Calculated properties

1. In2PAs [P3m1], -0.5% uniaxial strain along [0001]: PW91 (remark: doubtful: the gap is so narrow that the bands may be crossed or inverted) computed electronic band gap 0.13 eV